Simulation summary

| crystal | symmetry | case | method | MFA antiferromagnetic ordering temperature T_N from disordered magnetic moments [K] |
|---|---|---|---|---|
| FeBeB | Pnma | transition: Néel | r²SCAN disordered spins | 429 |